Calculated properties

Compound	Symmetry	Case	Functional	Result	experiment
N3 Sc2 Y1	I4/mmm	-	PBEsol	lattice constant a 3.274 Å; lattice constant c 13.79 Å	-
Ge1 Si1 Sn1	P3m1	-	r²SCAN	lattice constant a 4.171 Å; lattice constant c 10.24 Å; density 4.721 g/cm³; mean distance to the nearest neighbour 2.496 Å; shortest distance between two atoms other than H 2.389 Å	-
CdI2-type MgBr2	-	indium at the magnesium position, 25% In doping, -0.5% biaxial strain in the (0001) plane	PBE+D3(BJ)	lattice constant a 3.795 Å; lattice constant c 6.437 Å; mean distance from the doped site to its 6 nearest neighbours 2.836 Å; change in volume per atom 2.328 %	-
Cd1 Pb1 Se1 Te1	R3m	-	PBE	lattice constant a 4.364 Å; lattice constant c 21.29 Å; density 7.466 g/cm³; mean distance to the nearest neighbour 3.008 Å; shortest distance between two atoms 2.930 Å	-
Pd6GeSi2	P-62m	-	r²SCAN	lattice constant a 6.546 Å; lattice constant c 3.519 Å; density 9.756 g/cm³; mean distance to the nearest neighbour 2.477 Å; shortest distance between two atoms 2.403 Å	-
Br2 Cd1 P2 Y2	R3m	-	r²SCAN	lattice constant a 8.246 Å; lattice constant c 20.99 Å	-
SnPtS2Se2	Pm	-	PBE+D3(BJ)	lattice constant a 5.351 Å; lattice constant b 3.722 Å; lattice constant c 6.405 Å; density 6.977 g/cm³; mean distance to the nearest neighbour 2.482 Å; β of the conventional cell 90.92 °	-
ordered Ge0.5Si2.5N4	I-4	carbon at the nitrogen position (next to 1 Ge and 2 Si), 1 of 16 replaced	PBEsol	lattice constant a 6.526 Å; lattice constant c 6.571 Å; mean distance from the doped site to its 3 nearest neighbours 1.835 Å; change in volume per atom 1.156 %	-
Co2 Zr1	Fd-3m	molybdenum at the cobalt position, 6.25% Mo-doped	PBEsol	lattice constant a 6.862 Å; mean distance from the doped site to its 6 nearest neighbours 2.435 Å; change in volume per atom 2.375 %	-
CaHfTe3	Pnma	-	PBEsol	lattice constant a 7.792 Å; lattice constant b 10.63 Å; lattice constant c 7.162 Å; density 6.735 g/cm³; mean distance to the nearest neighbour 2.903 Å; mean distance from Hf to its 6 nearest neighbours 2.857 Å	-
As1 Au1 Bi1 Br1	R3m	-	PBE+D3(BJ)	lattice constant a 4.333 Å; lattice constant c 19.94 Å; density 8.617 g/cm³; mean distance to the nearest neighbour 2.812 Å; mean spacing of the layers 6.646 Å	-
Li2 Na3 O6 Re1	C2	lead at the sodium position (site 3 of 3), 1 of 9 replaced	PBEsol	lattice constant a 5.485 Å; lattice constant b 9.497 Å; lattice constant c 5.635 Å; mean distance from the doped site to its 6 nearest neighbours 2.427 Å; change in volume per atom 3.495 %	-
ordered Mg0.25Cd0.75O	Amm2	silver at the magnesium position, 1 of 4 replaced	r²SCAN	lattice constant a 3.607 Å; lattice constant b 8.636 Å; lattice constant c 8.212 Å; mean distance from the doped site to its 4 nearest neighbours 2.237 Å; change in volume per atom 0.777 %	-
C	R-3m	-	rev-vdW-DF2	lattice constant a 2.466 Å; lattice constant c 20.36 Å; density 2.233 g/cm³; mean distance to the nearest neighbour 1.424 Å; mean spacing of the layers 3.392 Å	C (fcc): density = 3.515 g/cm³
MoSeTe	Pm	-	PBE+D3(BJ)	lattice constant a 6.192 Å; lattice constant b 3.335 Å; lattice constant c 13.20 Å; density 7.443 g/cm³; mean distance to the nearest neighbour 2.603 Å; β of the conventional cell 97.91 °	-
Pb1 S1 Se1 Sn1	R3m	copper at the lead position, 1 of 7 replaced	PBEsol	lattice constant a 4.139 Å; lattice constant c 20.62 Å; mean distance from the doped site to its 6 nearest neighbours 2.735 Å; change in volume per atom -1.923 %	-